Computed values

Compound  Space group  System  Functional  Result
Ni2PTe2  P63/mmc  free-standing 2D crystal, 2-layer stack  r2SCAN+D3(BJ)  density of states within about 0.2 eV of the Fermi level 0.492 states/eV per atom
Y3ScAl4O12  Pm  -  DFT-r2SCAN  bulk modulus 215 GPa